Calculated properties

Crystal	Case	Method	Remark	net Cu atom uptake per ALD cycle at 100 °C [atoms/nm²]	net Cu atom uptake per ALD cycle at 200 °C [atoms/nm²]	net Cu atom uptake per ALD cycle at 300 °C [atoms/nm²]	net Cu atom uptake per ALD cycle at 400 °C [atoms/nm²]
thermal ALD of Cu on Cu(111) from [Cu(Me-amd)]2, then NH3, then H2	doses: 10 Pa for 2 s then 100 Pa for 10 s then 100 Pa for 10 s, with 5 s purges, Me-amd: N,N'-dimethylacetamidinate	a mean-field microkinetic model on RPBE//rev-vdW-DF2 (worse than guessing on published processes)	this model missed its lab check; the precursor already loosens a ligand as it lands; the model has no sink for the precursor's carbon, so any that stays limits growth; no growth of Cu; that may be false, as this functional puts deposition too far uphill	0.00	0.00	0.00	0.12